Task: estimate the r2SCAN+rVV10 result for the reaction Si-O + H2 → Si-H + H-O of one molecule with one Si-O bond in amorphous Hf2Si2O5N2 (at one 1.61 Å bond picked for a low transition state, with the attacked Si bonded to 3 O and 1 N, and the leaving O to 1 Si and 1 Hf at an angle of 97° to the bond) (remark: not checked against measurements; a learned potential made the glass; other bonds change too; the search is unsure in glasses with a metal).
Answer: energy of the molecule beside the bond before it reacts (relative to the free gas and the empty glass) 0.47 eV

Task: estimate the r2SCAN+rVV10 result for the reaction Se-Se + HBr → Se-Br + H-Se of one molecule with one Se-Se bond in vitreous GeSe₂ (at one 2.36 Å bond picked as typical, with the attacked Se bonded to 1 Ge and 1 Se, and the leaving Se to 1 Se and 1 Ge at an angle of 101° to the bond) (remark: not checked against measurements; a learned potential made the glass).
Answer: energy of the molecule beside the bond before it reacts (relative to the free gas and the empty glass) -0.25 eV

Q: What does r2SCAN on r2SCAN+rVV10 geometries give for the reaction P-O + CH3OH → P-OCH3 + H-O of one molecule with one P-O bond in BPSG with an atomic ratio B:P:Si = 3:2:14 (modeled as Si₂₈B₆P₄O₇₅) (at one 1.57 Å bond picked as typical, with the attacked P bonded to 4 O, and the leaving O to 1 P and 1 Si at an angle of 123° to the bond) (remark: not checked against measurements; the glass is a bond-switching model)?
A: The energy of the molecule beside the bond before it reacts (relative to the free gas and the empty glass) is -0.28 eV.

Q: What does rev-vdW-DF2 on r2SCAN+rVV10 geometries give for the reaction Al-O + NH3 → Al-NH2 + H-O of one molecule with one Al-O bond in vitreous Al₂SiO₅ (at one 1.8 Å bond picked as typical, with the attacked Al bonded to 4 O, and the leaving O to 3 Al at angles of 123° and 127° to the bond) (remark: not checked against measurements; a learned potential made the glass; other bonds change too; the search is unsure in glasses with a metal)?
A: The energy of the molecule beside the bond before it reacts (relative to the free gas and the empty glass) is 2.19 eV.

Task: estimate the PBE0-D3(BJ) on r2SCAN+rVV10 geometries result for the reaction Si-H + HBr → Si-Br + H2 of one molecule with one Si-H bond in amorphous Si₄₀C₄₄H₆₀ (SiC:H, [H] = 42 at.%) (at one 1.48 Å bond picked as typical, with the attacked Si bonded to 1 H and 3 C, and the leaving H to 1 Si) (remark: not checked against measurements; the glass is a bond-switching model).
Answer: energy of the molecule beside the bond before it reacts (relative to the free gas and the empty glass) 0.38 eV

Q: What does rev-vdW-DF2 on r2SCAN+rVV10 geometries give for the reaction Si-C + HCl → Si-Cl + H-C of one molecule with one Si-C bond in amorphous SiOCN containing 11 atomic percent hydrogen (modeled as Si₄₀O₄₀N₁₈C₁₀H₁₄) (at one 2.03 Å bond picked for a low transition state, with the attacked Si bonded to 1 O, 1 N and 2 C, and the leaving C to 4 Si at angles of 99°, 115° and 116° to the bond) (remark: not checked against measurements; the glass is a bond-switching model)?
A: The energy of the molecule beside the bond before it reacts (relative to the free gas and the empty glass) is -0.55 eV.

Q: What does rev-vdW-DF2 on r2SCAN+rVV10 geometries give for the reaction Ti-O + H2 → Ti-H + H-O of one molecule with one Ti-O bond in vitreous SrTiO₃ (at one 1.98 Å bond picked for a low transition state, with the attacked Ti bonded to 5 O, and the leaving O to 3 Ti and 1 Sr at angles of 96°, 107° and 156° to the bond) (remark: not checked against measurements; a learned potential made the glass; other bonds change too; the search is unsure in glasses with a metal)?
A: The energy of the molecule beside the bond before it reacts (relative to the free gas and the empty glass) is 0.38 eV.

Task: estimate the PBE0-D3(BJ) on r2SCAN+rVV10 geometries result for the reaction Si-O + NH3 → Si-NH2 + H-O of one molecule with one Si-O bond in vitreous Y₂Si₂O₇ (at one 1.67 Å bond picked as typical, with the attacked Si bonded to 4 O, and the leaving O to 2 Si at an angle of 123° to the bond) (remark: not checked against measurements; a learned potential made the glass; other bonds change too; the search is unsure in glasses with a metal).
Answer: energy of the molecule beside the bond before it reacts (relative to the free gas and the empty glass) 1.98 eV

Q: What does r2SCAN+rVV10 give for the reaction Si-O + HBr → Si-Br + H-O of one molecule with one Si-O bond in amorphous organosilicate dielectric (SiCOH) averaging 0.33 methyl groups per silicon atom (simulated as Si₃₀C₁₀O₅₅H₃₀) (at one 1.65 Å bond picked for a low transition state, with the attacked Si bonded to 3 O and 1 C, and the leaving O to 2 Si at an angle of 122° to the bond) (remark: not checked against measurements; the glass is a bond-switching model)?
A: The energy of the molecule beside the bond before it reacts (relative to the free gas and the empty glass) is -0.44 eV.